We ran LDA on Sc2Ge2S5 (P-3m1, trigonal) and found that its lowest ω_opt(Γ) (< 0 if imaginary) is 35.97 cm⁻¹.
We ran PBEsol on Sn2SiGe3 (P3m1) and found that its lowest ω_opt(Γ) (< 0 if imaginary) is 40.14 cm⁻¹.
When MgZn2S2Se (P3m1, trigonal) is calculated with PBEsol, the lowest ω_opt(Γ) (< 0 if imaginary) is 49.83 cm⁻¹.
When ordered AlP0.4As0.6 (R3m, rhombohedral) is calculated with MACE-MPA-0+D3(BJ) (machine-learned potential), the lowest ω_opt(Γ) (< 0 if imaginary) is 55.61 cm⁻¹.
When In4AlP2As3 (I-4m2, tetragonal) is calculated with PBEsol, the lowest ω_opt(Γ) (< 0 if imaginary) is 44.73 cm⁻¹.
When In4TeSe2S (Pm, monoclinic) is calculated with PBE+D3(BJ), the lowest ω_opt(Γ) (< 0 if imaginary) is 36.06 cm⁻¹.
We ran MACE-MPA-0 (machine-learned potential) on Ga2CO (P3m1, trigonal) and found that its lowest ω_opt(Γ) (< 0 if imaginary) is 95.07 cm⁻¹.
When PtNiCuAl2 (P3m1) is calculated with EAM (force field), the lowest ω_opt(Γ) (< 0 if imaginary) is 37.45 cm⁻¹.